At the LAK level, SnC3Si6 (Cm) (remark: doubtful: it includes the strain energy of another functional's geometry) shows a Sn2Si3–C2Si3 mixing energy (Cm endmembers as reference) of -160.2 meV per atom.
At the r2SCAN meta-GGA level, SnCSi3 (Cm) (remark: doubtful: the cell and its end members may not have kept one structure) shows a Sn2Si3–C2Si3 mixing energy (Cm endmembers as reference) of -29.19 meV per atom.
At the r2SCAN meta-GGA level, Sn3CSi6 (Cm) (remark: doubtful: the cell and its end members may not have kept one structure) shows a Sn2Si3–C2Si3 mixing energy (Cm endmembers as reference) of 1.208 meV per atom.